[DFT-PBEsol] ZrRuCoGa (space group No. 111) (remark: doubtful): largest local magnetic moment (spin contribution) = 0.248 Bohr magnetons
[hybrid DFT (HSE06)] copper cadmium germanium sulfide (space group No. 31), at 12 GPa: computed bandgap = 2.3 eV; vs lab value: Cu2CdGeS4 (orthorhombic, Pmn21) at ambient pressure: band gap 2.05 eV
[SevenNet-0 (machine-learned potential)] Sr2Sc2O5 (space group P4/mmm), -3% uniaxial strain along [100]: E_strained − E_unstrained = -0.514 meV per atom, σ_uniaxial (tensile > 0) = 0.095 GPa
[DFT (r2SCAN)] BZO (space group No. 140), +4.5% shear strain between [110] and [001]: E_strained − E_unstrained = 8.297 meV per atom, shear component of the stress tensor = 4.049 GPa